DFT results

non-crystalline Ga2O3, O atom (bonded to 3 Ga at 1.85 to 2.15 Å), pristine, quenched model 2 by LAK on r2SCAN geometries (remark: such values missed their lab check; a learned potential made the glass) => nuclear quadrupole coupling constant C_Q of ¹⁷O 6.15 MHz